Simulation summary

[HSE06 on r2SCAN geometries] InGaZnO4 in the amorphous phase, O atom (bonded to 2 Ga and 1 Zn at 1.85 to 1.96 Å), defect-free, melt-quenched sample 5 (remark: such values missed their lab check; a learned potential made the glass): ¹⁷O quadrupolar coupling constant C_Q = 6.09 MHz